Calculated properties

When TlBiMg$_2$O$_6$ (R3) is calculated with r2SCAN, the r2SCAN gap without SOC is 1.21 eV.
We ran r²SCAN+rVV10 on ThReI (R$\bar{3}$m) and found that its Fermi-level DOS including spin-orbit effects is 0.48 per eV per atom.
When La$_2$Pd$_4$GeSb$_3$ (P$\bar{4}$m2) is calculated with r2SCAN, the Ge 4s orbital occupancy per atom is 1.6, the Ge 4s-band center vs. E$_F$ (occupied states) is -8.28 eV, the Ge 4p orbital occupancy per atom is 2.7, the Ge 4p-band center vs. E$_F$ (occupied states) is -3.20 eV, the Sb 5s orbital occupancy per atom is 1.5 and the Sb 5s-band center vs. E$_F$ (occupied states) is -9.99 eV.
When BaCu$_2$Ga$_2$Al (Cmcm) is calculated with r2SCAN, the reflectance at 450 nm is 59 %, the reflectance at 550 nm is 58 %, the reflectance at 633 nm is 59 % and the reflectance at 650 nm is 60 %.
When VRh2Pt (Amm2) is calculated with r2SCAN, the interband ε$_2$ averaged over 800–2500 nm is 54.
We ran r2SCAN on NpZr3N6 (R-3) and found that its electron DOS effective mass is 0.66 mₑ, its effective DOS N$_c$ (T = 300 K) is 1.4e+19 cm⁻³, its gap to the next-higher conduction band in the same spin channel is 0.38 eV, its ΔE from CBM to opposite-spin CBM is 0.27 eV, its effective mass (holes) is 32 mₑ and its DOS effective mass m*$_{DOS}$ (holes) is 11 mₑ.
When Sr$_3$Lu$_2$O$_5$Br$_2$ (I4/mmm) is calculated with r2SCAN, the E$_f$ is -3.2 eV per atom.
We ran r²SCAN+rVV10 shifted to the HSE06 gap on KBSe$_3$ (Cc) and found that its calculated absorption onset relative to the band gap is 0.23 eV, its E$_{onset}$ (direct absorption, α = 10/μm) is 3.10 eV, its α at 589 nm (direct transitions only) is 0.00 per μm and its η$_{max}$ of an ideal 0.5 μm thick solar cell (direct transitions only) is 10.1 %.
We ran r2SCAN on YRh$_4$Si$_2$ (Pnma) and found that its N_4d(E$_F$) of Y in states/(eV·Y atom) is 0.22, its N_4d(E$_F$) of Rh in states/(eV·Rh atom) is 0.42 and its N_3p(E$_F$) of Si in states/(eV·Si atom) is 0.16.
When RbMnCrF6 (P312) is calculated with r²SCAN+U, the magnitude of C$_Q$(Mn) is 21.9 MHz, the highest zero-field quadrupole resonance frequency of the Mn nuclei is 6.57 MHz, the EFG V$_{zz}$ (Cr) is 0.49 ×10²¹ V/m², the Cr-site field-gradient asymmetry parameter is 0.00, the magnitude of C$_Q$(Cr) is 1.78 MHz and the highest zero-field quadrupole resonance frequency of the Cr nuclei is 0.891 MHz.
We ran r2SCAN on MgInAl$_2$ (P4mm) and found that its optical absorption per unit volume of a small spherical particle in water between 400 and 700 nm is 2.9 μm²/μm³ and its optical absorption per unit volume of a small spherical particle in water between 700 and 1350 nm is 1.2 μm²/μm³.
When YPtF$_7$ (P2$_1$/c) is calculated with r2SCAN, the single-crystal elastic constant C11 is 102 GPa, the single-crystal elastic constant C12 is 30.2 GPa, the single-crystal elastic constant C13 is 49.9 GPa, the single-crystal elastic constant C22 is 70.0 GPa, the single-crystal elastic constant C23 is 47.4 GPa and the single-crystal elastic constant C33 is 106 GPa.
We ran r²SCAN+rVV10 on the 119Sn Mössbauer spectrum of K3Na3SnI8 (R-3m) and found that its δ$_{IS}$ (Sn, rel. to CaSnO$_3$ or SnO$_2$) is 4.07 mm/s, its electric quadrupole splitting at the tin nucleus is -0.04 mm/s, its EFG V$_{zz}$ (Sn) is 0.46 ×10²¹ V/m² and its Sn-site field-gradient asymmetry parameter is 0.00.
When ZnCoO3 (C2/c) is calculated with r²SCAN+U, the electron DOS effective mass is 11 mₑ, the effective DOS N$_c$ (T = 300 K) is 9.3e+20 cm⁻³, the gap to the next-higher conduction band in the same spin channel is 0.05 eV, the effective mass (holes) is 5.0 mₑ, the DOS effective mass m*$_{DOS}$ (holes) is 8.4 mₑ and the effective valence band density of states (300 K) is 6.1e+20 cm⁻³.
We ran r²SCAN+U on Ta$_2$MoO$_6$ (P4$_2$/mnm) and found that its electron DOS effective mass is 1.7 mₑ, its effective DOS N$_c$ (T = 300 K) is 5.7e+19 cm⁻³, its gap to the next-higher conduction band in the same spin channel is 0.66 eV, its effective mass (holes) is 1.7 mₑ, its DOS effective mass m*$_{DOS}$ (holes) is 7.1 mₑ and its effective valence band density of states (300 K) is 4.7e+20 cm⁻³.
We ran r2SCAN on Li$_2$EuSiO$_4$ (P3$_1$21) and found that its EFG V$_{zz}$ (Li) is -0.14 ×10²¹ V/m², its Li-site field-gradient asymmetry parameter is 0.50, its magnitude of C$_Q$(Li) is 0.136 MHz, its highest zero-field quadrupole resonance frequency of the Li nuclei is 0.071 MHz, its EFG V$_{zz}$ (Eu) is -13.0 ×10²¹ V/m² and its Eu-site field-gradient asymmetry parameter is 0.93.
When HfPd$_8$ (I4/mmm) is calculated with r2SCAN, the wavelength of the reflectance dip is 460 nm and the reflectance at the dip minimum is 51 %.
When La2Ni2Zn (C2/c) is calculated with r2SCAN, the Zn 3d orbital occupancy per atom is 9.9 and the Zn 3d-band center vs. E$_F$ (occupied states) is -7.13 eV.
When La$_2$PtZnIn (P2$_1$/m) is calculated with r2SCAN, the unscreened intraband plasma energy is 2.43 eV, the minimum unscreened ħω_p over polarizations is 2.07 eV, the first (lowest) plasmon energy is 12.14 eV, the LSPR quality factor −ε′/ε″ (λ = 633 nm) is 0.06, the solar absorptance of an opaque sample is 43 % and the T$_{vis}$ of a 10 nm film is 26 %.
When TiRh$_6$In$_5$ (Cmmm) is calculated with r2SCAN, the interband ε$_2$ averaged over 800–2500 nm is 26.
We ran r2SCAN on Zn2GaAl (P4/mmm) and found that its ρλ along the worst axis is 6.61 ×10⁻¹⁶ Ω m².
When RhIr$_2$Sn$_4$ (R$\bar{3}$m) is calculated with r2SCAN, the interband imaginary permittivity ε″ at 0.5 eV is 34, the interband imaginary permittivity ε″ at 0.75 eV is 39, the interband imaginary permittivity ε″ at 1 eV is 31, the interband imaginary permittivity ε″ at 1.25 eV is 23, the interband imaginary permittivity ε″ at 1.5 eV is 18 and the interband imaginary permittivity ε″ at 2 eV is 14.
When LaGaAl3 (I4mm) is calculated with r2SCAN, the shear modulus G is 34.4 GPa, the elastic modulus (E) is 89.5 GPa, the Poisson's coefficient ν is 0.30, the D$_{calc}$ is 4.65 g cm⁻³, the bulk modulus is 75.5 GPa and the universal anisotropy factor A$_U$ is 0.40.
When NaCeSeS (R3m) is calculated with r²SCAN+rVV10, the EFG V$_{zz}$ (S) is -0.21 ×10²¹ V/m², the S-site field-gradient asymmetry parameter is 0.00, the magnitude of C$_Q$(S) is 0.351 MHz and the highest zero-field quadrupole resonance frequency of the S nuclei is 0.175 MHz.
When TaMoCo$_4$ (P$\bar{3}$m1) is calculated with r2SCAN, the net magnetic moment μ is 1.2 Bohr magnetons per atom.
We ran r²SCAN+U on Eu$_2$Co(BO$_3$)$_2$ (C2/m) and found that its atomic volume is 11 Å³ per atom.
We ran r2SCAN on Pd$_8$Al$_2$B (C2/m) and found that its ρλ along the worst axis is 15.7 ×10⁻¹⁶ Ω m².
We ran r2SCAN on BaSn4 (Cmcm) and found that its E$_f$ is -0.3 eV per atom.
We ran r2SCAN on Sr4CaAl9 (R-3m) and found that its N_4d(E$_F$) of Sr in states/(eV·Sr atom) is 0.47, its N_3d(E$_F$) of Ca in states/(eV·Ca atom) is 0.31 and its N_3p(E$_F$) of Al in states/(eV·Al atom) is 0.35.
When C$_{13}$H$_9$ClN$_2$O$_2$ (P2$_1$) is calculated with r²SCAN+rVV10, the average Bader volume of C is 9.6 Å^3, the average Bader volume of H is 5.4 Å^3, the average Bader volume of O is 17.5 Å^3, the average Bader volume of N is 13.6 Å^3 and the average Bader volume of Cl is 29.5 Å^3.
We ran r2SCAN on HoIn$_3$ (Pm$\bar{3}$m) and found that its unscreened intraband plasma energy is 6.52 eV, its first (lowest) plasmon energy is 12.32 eV, its LSPR quality factor −ε′/ε″ (λ = 633 nm) is 0.47, its solar absorptance of an opaque sample is 29 %, its T$_{vis}$ of a 10 nm film is 16 % and its interband ε$_2$ averaged over 800–2500 nm is 35.
We ran HSE06 on RbIn$_5$Br$_6$ (C2/m) and found that its calculated bandgap is 2.1 eV.